Calculated properties

| compound | system | method | remark | result |
|---|---|---|---|---|
| single V atom on freestanding pristine monolayer 1T-PtS2 | where it lands | r2SCAN+rVV10 | - | Bader charge on the V atom 1.53 e; μ_V (Hirshfeld) 1.51 μB; M_tot 1 μB; closest V–S distance 2.27 Å; closest V–Pt distance 2.43 Å |
| amorphous InGaZnO4 | O atom (bonded to 3 In and 1 Ga; to 2 In and 1 Ga without the defect; 3.71 Å from the defect) at an O vacancy holding two H (charge 0; as one H on metal and a hydroxyl; the missing O was bonded to 3 In; nearest metals In at 2.0 Å, In at 2.1 Å, In at 2.3 Å, Zn at 3.0 Å and Zn at 3.2 Å) | LAK on r2SCAN geometries | such values missed their lab check; a learned potential made the glass; it may ionize in a larger cell; includes a lasting rearrangement of the glass | ¹⁷O quadrupole coupling constant (C_Q) -3.50 MHz |